r2SCAN-D4/SMD//B3LYP-D4 with no outer waters gives the complex formation step NH$_{3}$ + [Ga(NH$_{3}$)$_{3}$(H$_{2}$O)$_{3}$]³⁺ ⇌ [Ga(NH$_{3}$)$_{4}$(H$_{2}$O)$_{2}$]³⁺ + H$_{2}$O in aqueous medium (remark: the same calculation in ωB97M-V/SMD missed its lab check; the method's mean absolute error on like measurements is 8.8 log units) a common logarithm of the equilibrium binding constant at 25 °C of 6.5.
rev-vdW-DF2 gives an ordered monolayer of the amine C4H11N (R-NH2 → RNH2*, R = butyl) on bare monoclinic HfO2(001) (2.53 molecules per nm², 2 per cell) (remark: not checked against measurements; includes a rearrangement of the surface) a grafting energy per molecule from the vapour onto the ungrafted surface (favourable when negative) of -2.06 eV and a ΔE$_{rxn}$ per unit area (vs uncoated surface + gas, negative if exothermic) of -5.2 eV/nm².
ωB97X-D3(BJ) predicts that the TS for the homogeneous vapor-phase exchange of ligands that converts NbF$_{5}$ and SiH$_{2}$Cl$_{2}$ into NbHF$_{4}$ and SiHCl$_{2}$F (singlet reaction channel) has a d(Si–F) of the forming bond of 1.81 Å and a forming-bond Si-F Mayer BO of 0.61.
DFT (PBEsol) gives the band of the antisymmetric Si-H stretch of SiH3 bonded to Si (one mode per cell) at the reacting site after the step SiH4(g) → SiH3* + H* (at an atom of a step's edge and the lower terrace's nearest (bare Si and bare C); with very narrow terraces) on otherwise H-covered 4H-SiC(000-1) with bilayer steps (A$_{cell}$ = 2.6 nm²) (remark: not checked against measurements; the product may have lower forms; rough, from few k-points) an infrared intensity per cell, sum of the two in-plane polarizations of 200 km/mol.